Computed values

## kagome CoSn(10-10)/cubic BaSe(100)
r²SCAN+rVV10 results
remark: this method failed a lab check: work of separation
work of separation (WoS): 0.78 J/m^2

## tetragonal ZnGeAs$_2$(110)/tetragonal CuGaSe$_2$(110) interface
r²SCAN+rVV10 results
remark: not checked against measurements
band offset VBM(ZnGeAs$_2$) − VBM(CuGaSe$_2$): 0.09 eV
band offset CBM(ZnGeAs$_2$) − CBM(CuGaSe$_2$): 0.11 eV

## TaN(10-10) [P-6m2]/tetragonal LaCuOS(001)
r²SCAN+rVV10 results
remark: this method failed a lab check: work of separation
work of separation (WoS): 1.31 J/m^2

## Sr/InAlP$_2$(110) metal-semiconductor junction
DFT-r2SCAN results
energy per unit interface area: -2.15 J/m^2